DFT results

- K$_2$CrOF$_5$ (Cmcm, #63), S-for-F substitution (S$_{\mathrm{F}}$) (site 2 of 3), 10% S-doped: r²SCAN+rVV10 net spin magnetic moment per cell 3 μB, highest spin magnetic moment among all atomic sites 1.031 μB
- TaMnFeSn (F-43m, #216), neutral Fe-on-Sn antisite defect (Fe$_{\mathrm{Sn}}$), supercell size: 32 atoms: PBEsol (remark: doubtful: the moment doesn't fit the electron count, so bands are partly filled on this k-mesh) net spin magnetic moment per cell 4.222 μB, highest spin magnetic moment among all atomic sites 2.813 μB
- delafossite CuAlO$_2$ (R-3m, #166), Re-for-Cu substitution (Re$_{\mathrm{Cu}}$), site fraction 1/16: TASK net spin magnetic moment per cell 4 μB, highest spin magnetic moment among all atomic sites 3.345 μB
- CsKNa$_2$Te$_2$ (P4mm, #99), neutral Cs vacancy (V$_{\mathrm{Cs}}$), supercell size: 24 atoms: PBEsol (remark: doubtful) net spin magnetic moment per cell 0.222 μB, highest spin magnetic moment among all atomic sites 0.025 μB
- M'-LuTaO$_4$, Hf-for-Lu substitution (Hf$_{\mathrm{Lu}}$), site fraction 1/4: r²SCAN net spin magnetic moment per cell 1 μB
- MoRu$_4$Co$_3$ (Cmm2, #35), neutral Mo-on-Co antisite defect (Mo$_{\mathrm{Co}}$) (site 2 of 2), supercell size: 32 atoms: PBEsol (remark: doubtful) net spin magnetic moment per cell 2.1 μB
- In$_7$FeSe$_8$ (Cm, #8), two widely spaced dopants: r²SCAN+rVV10 net spin magnetic moment per cell 8 μB, highest spin magnetic moment among all atomic sites 3.535 μB
- Ga2Te2BrI (Cm), neutral Br vacancy, 36-atom cell: v2-sregTM net spin magnetic moment per cell 0.998 μB, highest spin magnetic moment among all atomic sites 0.240 μB
- BaIn$_2$Te$_4$ (I422, #97), neutral Te-on-In antisite defect (Te$_{\mathrm{In}}$), supercell size: 28 atoms: r²SCAN net spin magnetic moment per cell 1 μB, highest spin magnetic moment among all atomic sites 0.292 μB
- alpha-NiMoO$_4$, Al-for-Ni substitution (Al$_{\mathrm{Ni}}$) (site 1 of 2), site fraction 1/4: PBEsol+U net spin magnetic moment per cell 5 μB, highest spin magnetic moment among all atomic sites 1.617 μB
- YSO (Cmce), neutral Cu interstitial, 36-atom cell: r²SCAN (remark: doubtful) net spin magnetic moment per cell 0.333 μB, highest spin magnetic moment among all atomic sites 0.093 μB
- Sr2SnO4 (P42/ncm), Re substituting for Sr, 1 in 8: r²SCAN (remark: doubtful: the cell isn't fully relaxed) net spin magnetic moment per cell 3 μB, highest spin magnetic moment among all atomic sites 1.575 μB
- Ra$_2$FeTaO$_6$ (Fm-3m, #225), neutral Ra vacancy (V$_{\mathrm{Ra}}$), supercell size: 40 atoms: r²SCAN (remark: not the ground state) net spin magnetic moment per cell 18 μB, highest spin magnetic moment among all atomic sites 3.715 μB
- Sn$_6$SiO$_8$ (F-43m, #216), Fe-for-Si substitution (Fe$_{\mathrm{Si}}$), site fraction 1/4: r²SCAN (remark: doubtful) net spin magnetic moment per cell 4.001 μB
- Ga$_2$SSe$_2$ (I4$_1$md, #109), Ge-for-Ga substitution (Ge$_{\mathrm{Ga}}$), site fraction 1/12: LDA (remark: doubtful) net spin magnetic moment per cell 0.333 μB, highest spin magnetic moment among all atomic sites 0.078 μB
- ScAlN$_2$ (Pmm2, #25), neutral N vacancy (V$_{\mathrm{N}}$) (site 6 of 6), supercell size: 48 atoms: HSE06 (remark: doubtful) net spin magnetic moment per cell 0.000 μB, highest spin magnetic moment among all atomic sites 0.000 μB